DFT results

compound & symmetry & method & result \\
\hline
Mn1 O4 V1 & Imma, No. 74 & r2SCAN+U & density 4.20 g/cm^3 \\
Br1 F2 Sb1 & I$\bar{4}$, No. 82 & r2SCAN+D4 & density 3.86 g/cm^3 \\
rock salt NiH & - & r2SCAN & density 7.96 g/cm^3; E$_{compound}$ − E$_{competing}$ phases 5 meV/atom; energy of cohesion 3.50 eV atom⁻¹; DOS(E$_{F}$) 0.37 per eV per atom \\
B4 Nb1 Y1 & Cmmm, No. 65 & PBE & net spin moment 0.00 μB/atom \\